formula, symmetry, theory, workfunction [eV]
Ta₃CoB₃ (130), "Cmcm, orthorhombic", r²SCAN, 4.57